crystal; symmetry; system; functional; vacuum work function [eV]; measured
SmNbB4; P6/mmm; (10-13) surface; r2SCAN; 3.0; -
titanium gallium antimonide (Ti5GaSb3); P63/mcm; (11-20) slab; r2SCAN; 4.0; -
NbMo3; Immm; (112) surface; r2SCAN; 4.5; -
InSb2Te4; R-3m; (0001) surface; r²SCAN+rVV10; 4.7; -
Y-Cu-Al compound Y3Cu2Al7; R-3m; (01-18) slab; r2SCAN; 3.9; -
Ni-Al compound NiAl2; I4/mmm; (116) slab, without spin polarization; r2SCAN; 4.6; -
B2 YMg; Pm-3m; (210) surface; r2SCAN; 3.3; -
Pr-Pt-In compound Pr2Pt2In; P4/mbm; (100) slab; r2SCAN; 3.7; -
Sr-Ni compound Sr2Ni; C2/m; (100) slab; r2SCAN; 2.7; -
B2 ScCd(110); -; -; r2SCAN; 4.0; -
Fe2Zn; P-3m1; (21-30) surface; r2SCAN; 4.5; -
rubidium hafnium selenide (RbHf2Se6); Immm; (011) slab; r²SCAN+rVV10; 5.5; -
potassium terbium telluride (KTbTe4); P4/nbm; (001) slab; PBEsol; 1.4; -
fcc gallium(331); -; -; PBEsol; 4.1; Ga (phase not stated): work function 4.2 eV (polycrystal or average over low-index faces)
Ba-Rh-Cu compound Ba2RhCu; P63/mmc; (0001) slab; r²SCAN+rVV10; 2.6; -
MgPd3Sn; C2/c; (15-1) surface; r2SCAN; 4.4; -